First-principles data

dissociation of adsorbed C2H6 into C2H5* and H* on Si-terminated NiSi2(111) was studied in optB88-vdW//rev-vdW-DF2 (remark: not checked against measurements), where its reaction energy (each species adsorbed separately) equals -0.43 eV.
The reaction [C5H9N2]* + RuO4 → [C5H9N2]O2RuO2* at a full inhibitor layer of 1,3-dimethylimidazol-2-ylidene (bound by IMe + H* → C5H9N2*; 0.7 per nm²) on methylated amorphous SiO2 as a model for SiOCH, with 2.8 Si–CH3 nm⁻² and 1.4 OH nm⁻² (cell footprint 1.45 nm²) was studied in r2SCAN+rVV10 (remark: not checked against measurements; a product has no bond to the surface, and might desorb; one patch of a glass that a learned potential made; the slab may have a lower form), where its reaction energy (from the separated reactants to the adsorbed products) equals -1.15 eV.
the elementary step Al(N(CH3)2)2(Me-amd)* → Al(N(CH3)2)2* + Me-amd* on the mixed Al/Rh termination of RhAl(110) (Me-amd: N,N'-dimethylacetamidinate) was studied in optB88-vdW//rev-vdW-DF2 (remark: this method puts whole depositions too far uphill), where its reaction energy (each species adsorbed separately) equals 0.00 eV.
An N atom (bonded to H and 2 B; one of 3 alike) of gaseous borazine (isolated molecule) was studied in PBEsol ΔSCF on r2SCAN+rVV10 geometries, where its core-level N 1s binding energy (from the vacuum level, calibrated to one measured line) equals 404.65 eV and its core-level N 1s binding-energy shift (relative to N bonded to 3 H in gaseous NH3) equals -0.87 eV.
Within RPBE//r2SCAN+rVV10, the removal of one surface atom as NO(g) on initially bare TiN(100), after replacing 11.2 N per nm² by O (0.71 nm² cell) (remark: not checked against measurements; an upper bound; the slab may be too thin) is found to have a removal energy (at the easiest site found, with any ligands taken from the surface) of 8.12 eV.
Within PW6B95-D3(BJ)//ωB97X-D3(BJ), the gas-phase reaction MoH2Cp2 + Si(OH)2(OSiH3)2 → MoH(OSi(OH)(OSiH3)2)Cp2 + H2 (second reactant: a molecular model of a geminal silanol; surface modeled: silica) (remark: not checked against measurements) is found to have a reaction enthalpy at 298 K of -20.1 kJ/mol.
Within B3LYP-D4/C-PCM, the breaking of the Ti-O bond in a cluster model of TiO2, Ti(OH)2F-OTi(OH)3, on reaction with H3PO4 in the aqueous phase (3 additional explicit H₂O, etchant at 1 mol L⁻¹, path starting with binding of the new group at the metal center) (remark: this method missed its lab check; rough, as its top isn't a saddle; the metal has fewer neighbors than in many solids, so may react far more easily than its film; the metal may hold too few waters; ωB97M-V's barriers on metals are below measured ones; forms with a further bridge, which can be much lower, were left out) is found to have a Gibbs energy rise at 25 °C (between the two points that set ωB97M-V's barrier) of 35.6 kJ/mol.
Within PW6B95-D3(BJ)//ωB97X-D3(BJ), the gas-phase reaction SiCl(CH3)3 + Si(OH)(OSiH3)3 → Si(CH3)3(OSi(OSiH3)3) + HCl (second reactant: a molecular model of a lone silanol; surface modeled: silica) (remark: not checked against measurements) is found to have a reaction enthalpy at 298 K of -21.3 kJ/mol.
An O atom (bonded to 1 In and 2 Zn; to 3 In and 2 Zn without the defect; 2.75 Å from the defect) at an O vacancy holding two H (charge +2; as one H on metal and a hydroxyl; the missing O was bonded to 1 In and 3 Zn; nearest metals Zn at 2.0 Å, Zn at 2.3 Å, Zn at 2.4 Å, In at 2.4 Å and Zn at 3.2 Å) in amorphous InZnO_x (In/Zn = 1/3) was studied in r2SCAN (remark: such values missed their lab check; a learned potential made the glass), where its quadrupole coupling C_Q of ¹⁷O equals 2.31 MHz and its field-gradient asymmetry η equals 0.55.
Within scalar-relativistic CCSD(T), a neutral Ca atom interacting with a neutral Cr atom in vacuum (unrestricted formalism, lowest electronic state obtained) (remark: unlike r2SCAN's) is found to have a net number of unpaired spins (2 Å apart) of 6.
Within transition-state theory on optB88-vdW//r2SCAN+rVV10, tetrakis(dimethylamido)molybdenum adsorbed on OH-terminated a-MoO3 (4.1 OH/nm²) as a model for molybdenum native oxide (at a gas pressure of 10 Pa, in a 1.46 nm² simulation cell) (remark: not checked against measurements; one patch of a glass that a learned potential made) is found to have a log10 of the equilibrium fractional coverage by the intact molecule, ignoring reactions (250 °C) of 0.0.
the reaction Mo(NH3)(PF3)* → Mo(NH2)(PF3)* + H* on Mo/N-terminated β-Mo2N(001) was studied in r2SCAN+rVV10//rev-vdW-DF2 (remark: this method puts whole depositions too far uphill), where its reaction energy (each species adsorbed separately) equals -1.15 eV.
Within r2SCAN, a regular Al-O bond near the interface of amorphous Al2O3 on amorphous InGaZn4O7 (1.3 Å into the amorphous Al2O3 from interface 2, total charge 0, reaction: Al-O + H2 → Al-H + H-O) (remark: one path at one site in one model; not checked against measurements) is found to have an energy of the initial state relative to the neutral site alone and H2 in the gas of 0.49 eV and an energy of the final state relative to the neutral site alone and H2 in the gas of 2.52 eV.
A Ge atom occupying a N lattice site in beta-Si3N4 (charge 0, spin 1/2, on the N site with 3 Si at a mean 1.73 Å, about C3h symmetry, nucleus: Si with 4 N at 1.71 to 1.74 Å, 3.98 Å from the atom with the most spin, mean of 6 alike) was studied in PBEsol on HSE06 geometries (remark: this charge is never the stable one; the isotropic part lacks core polarization), where its isotropic ²⁹Si hyperfine coupling a equals -2.89 MHz and its axial ²⁹Si hyperfine coupling b (A∥ = a + 2b) equals -0.21 MHz.
Within r2SCAN-D4/SMD//B3LYP-D4, NH3-assisted hydrolysis of the Si–O bond in the SiO2 cluster model Si(OSiH3)2F-OSiH3 in aqueous solution (3 additional explicit water molecules, 1 M etchant, associative mechanism) (remark: this method missed its lab check; the change with temperature is unreliable) is found to have a log10 of the Eyring rate per bond in s⁻¹ (80 °C, 1 mol/L of etchant) of 3.0.
Within r2SCAN+rVV10, the reaction Zr* + F* + HCOOH(g) → Zr(HCOO)* + HF(g) at a top Zr atom (originally bonded to already come out onto the surface, 6.4 Å from its site, and has 6 F) on F-covered monoclinic ZrO2(-111), 18.0 F atoms/nm² (reconstructed surface, 1.33 nm² cell) (remark: not checked against measurements; includes a rearrangement of the surface; the surface has many rebuilt forms, and lower ones may exist; the surface is metastable, as it has a lower form) is found to have a reaction energy of the ligand's uptake of -0.46 eV.
the reaction Ir(cyclo[C(CHCH3)CHCHCHCH])* → Ir* + cyclo[C(CHCH3)CHCHCHCH]* on Ir(111) precovered with 5.8 O per nm² (1.03 nm² cell) was studied in harmonic transition-state theory on RPBE//rev-vdW-DF2 (remark: the path may rise further; only an estimate, as no saddle converged), where its log10 of the forward rate constant in s⁻¹ (200 °C) equals -13.6, its log10 of the forward rate constant in s⁻¹ (300 °C) equals -9.5, its log10 of the forward rate constant in s⁻¹ (400 °C) equals -6.6 and its log10 of the backward rate constant in s⁻¹ (300 °C, per site at unit coverages) equals -3.4.
Within r2SCAN+rVV10, P substituting for Cu at the coincidence interface of Al-terminated θ-CuAl2(001) with two sheets of graphene (one solute atom per 1.08 nm², matched at 3:20 surface cells, rotated by 15°, graphene strained by 3.5% and -0.4%) (remark: not checked against measurements; an idealized interface, with no sites tried inside the graphene; the solute relaxes over 1 Å off that site) is found to have a segregation energy from a substitutional site in bulk CuAl2 (negative if bound) (most stable site) of -0.73 eV.
Within r2SCAN-D4//ωB97X-D3(BJ), the gas-phase dissociative electron attachment e⁻ + Sr(OH)2 → Sr(OH) + OH⁻ (remark: not checked against measurements) is found to have a thermochemical threshold energy at 0 K of 2.74 eV.
Interstitial N in beta-Ga2O3 (space group C2/m) (charge +2, C1 symmetry, local vibrational mode: the highest of 2, mainly a stretch of O-N) was studied in r2SCAN, where its share of the mode's kinetic energy (on the defect's N) equals 0.59, its share of the mode's kinetic energy (on an O 1.30 Å from the defect's N) equals 0.37 and its share of the mode's kinetic energy (on an O 1.39 Å from the defect's N) equals 0.04.
cyclo[CH(SiCl3)CHCHCHCH]* on Si-terminated tetragonal MoSi2(112) was studied in RPBE//rev-vdW-DF2 (remark: the same calculation in rev-vdW-DF2 missed its lab check), where its adsorption energy (negative if bound) equals -0.59 eV and its formation energy (against HCl(g), SiH4(g), CH4(g) and H2(g)) equals 3.92 eV.
the aqueous cleavage of the Si-O bond of Si(OH)2-O in the ring Si(OH)2O(SiH2O)4 (a cluster model of SiO2) by HF with H3O⁺ (3 extra explicit H2O, [preassociated etchant] = 1 M, associative mechanism) was studied in ωB97M-V/SMD//B3LYP-D4 (remark: this method missed its lab check), where its electronic energy of the third intermediate relative to the separated reactants (adduct) equals -41.4 kJ/mol, its electronic energy of the fourth transition state relative to the separated reactants (Si-O breaks) equals -32.8 kJ/mol and its electronic energy of the product complex relative to the separated reactants equals -63.6 kJ/mol.
Within r2SCAN on r2SCAN+rVV10 geometries, one Ne atom in amorphous Si:H at 10 at.% H concentration (cell composition H12Si108) (lowest-energy interstitial site of one cell, centre 2.24 Å from the nearest pristine host atom, shortest contact with the host Ne···H 2.36 Å) (remark: not checked against measurements; a learned potential made the glass) is found to have a solution energy (from the free gas, negative if bound) of 0.04 eV.
the fragmentation of an isolated Si(GeH3)F3 molecule into SiF3⁻ and GeH3 upon electron attachment was studied in r2SCAN-D4//ωB97X-D3(BJ) (remark: not checked against measurements), where its thermochemical threshold energy at 0 K equals 1.03 eV.
the gas-phase oxidative addition of HI to RhCl(CO) to form RhHClI(CO) was studied in PBE0-D3(BJ)//ωB97X-D3(BJ) (remark: the same calculation in ωB97M-V missed its lab check on activation energies; part of the path wasn't followed, so the barrier may be higher), where its transition-state enthalpy at 298 K (relative to the separated reactants, triplet path) equals -22.8 kJ/mol.
Within r2SCAN, an In atom (bonded to 5 O at 2.03 to 2.31 Å) in low-density amorphous structure of InGaZnO4 at 4.75 grams per cubic centimetre (defect-free quenched configuration #7) (remark: such values missed their lab check, which had only other elements; a learned potential made the glass) is found to have a quadrupole coupling C_Q of ¹¹⁵In of -408 MHz and a field-gradient asymmetry η of 0.16.
A Zn atom (bonded to 4 O; 3.58 Å from the defect) at an O vacancy (charge +2; the missing O was bonded to 3 In and 1 Zn; nearest metals In at 2.3 Å, Zn at 2.5 Å, In at 2.7 Å, In at 3.2 Å and In at 3.3 Å) in amorphous InZnO_x (In/Zn = 1/2) was studied in r2SCAN (remark: not checked against measurements; a learned potential made the glass; without the cell's charged background, about 0.2 eV higher per unit of positive charge; with the core hole its sign may differ), where its initial-state Zn 1s binding-energy shift (relative to its element's mean in the defect-free film) equals -0.32 eV and its initial-state Zn 1s binding-energy shift (relative to the same atom without the defect) equals -0.15 eV.
A La vacancy defect in hexagonal La2O3 (space group P-3m1) (charge 0, spin 1/2, about C1 symmetry, nucleus: La with 7 O at 2.27 to 2.86 Å, 3.35 Å from the atom with the most spin) was studied in HSE06 (remark: a lower, rearranged state exists; the state is in doubt; the isotropic part lacks core polarization), where its isotropic ¹³⁹La hyperfine coupling a equals 9.98 MHz and its axial ¹³⁹La hyperfine coupling b (A∥ = a + 2b) equals 9.89 MHz.
SiF2CH3(a) → SiFCH3(a) + F(a) on the W(110) facet was studied in RPBE//rev-vdW-DF2 (remark: not checked against measurements), where its reaction energy (each species adsorbed separately) equals 0.21 eV.
Within r2SCAN+rVV10, a free-standing (0001) film of 8 cation layers cut from α (corundum, R-3c) Al2O3 (indexed on a 4.8 × 4.8 × 13.0 Å cell, with 1 × (O added as a peroxide) on each face per 20 Å² cell) (remark: not checked against measurements) is found to have an effective coordination number in cation layer 1 (counted from the surface, mean of both faces) of 4.8, an effective coordination number in cation layer 2 (counted from the surface, mean of both faces) of 5.9, an effective coordination number in cation layer 3 (counted from the surface, mean of both faces) of 5.8 and an effective coordination number in cation layer 4 (counted from the surface, mean of both faces) of 5.8.
the aqueous equilibrium [Ce(H2O)9]⁴⁺ + C3H2O4²⁻ ⇌ [Ce(C3H3O4)(OH)(H2O)6]²⁺ + 2 H2O (ligand, in any protonation state: malonate) was studied in ωB97M-V/C-PCM//B3LYP-D4 with no outer waters (remark: the same calculation in ωB97M-V/SMD missed its lab check), where its log10 of the binding constant at 25 °C equals 49.1.
Within rev-vdW-DF2 on r2SCAN+rVV10 geometries, one Al atom on free-standing monolayer 1H-MoS2 with one S vacancy in the upper face, at 2% biaxial tension (remark: the same calculation in r2SCAN+rVV10 missed its lab check) is found to have a binding energy (at its deepest site, against the free atom, positive if bound) of 2.77 eV, an energy relative to the free atom (at the transition state for passing through) of 0.42 eV, an energy relative to an adatom on the pristine sheet (at its deepest site) of -0.97 eV and an energy relative to an adatom on the pristine sheet (at the transition state for passing through) of 2.22 eV.